At the PBE0-D3(BJ)//ωB97X-D3(BJ) level, the gas-phase dissociative ionization e⁻ + ScEt2(OH) → ScEt2⁺ (rearranged) + OH + 2 e⁻ (remark: not checked against measurements) shows a thermodynamic threshold (T = 0 K) of 10.76 eV.